DFT results

PBEsol run on MgPtPd2 (P4/mmm) finished: average DOS within approximately ±0.4 eV of the Fermi level = 0.825 states/eV per atom
r2SCAN+D3(BJ)-ATM run on TaW2MoSe8 (Cm), neutral W vacancy (V_W) (site 2 of 2), periodic cell with 24 atoms finished: average DOS within approximately ±0.4 eV of the Fermi level = 0.227 states/eV per atom
r²SCAN run on 3R-NbSe2, Ta substituting for Nb (Ta_Nb), dopant: Ta, 25% (remark: doubtful: the cells may differ in a second way, such as a distortion that only some of them made, so their differences needn't come from the stated change) finished: average DOS within approximately ±0.4 eV of the Fermi level = 0.638 states/eV per atom
PBEsol run on La2Ir2O7 (Fd-3m), Cl substituting for O (next to 4 La), 1 in 28 finished: average DOS within approximately ±0.4 eV of the Fermi level = 0.405 states/eV per atom